1. Fe<sub>7</sub>Ru in P-6m2, hexagonal: PET-OMat-S (machine-learned potential) cell volume per atom 10.8 Å³ per atom
2. TaNiAl<sub>2</sub> in I-4m2, tetragonal, uniaxially strained by -4.5% along [001]: optB86b-vdW cell volume per atom 14.4 Å³ per atom